{"compound": "intermetallic Au6InBi5", "space_group": "R32, #155", "method": "HSEsol", "average volume per atom [Å³ per atom]": 24.3}
{"compound": "intermetallic MnNi3Ga2", "space_group": "P-3m1, #164", "method": "PBEsol", "v_t (polycrystal) [km s⁻¹]": 2.421, "Debye temperature derived from elastic moduli [K]": 357.5}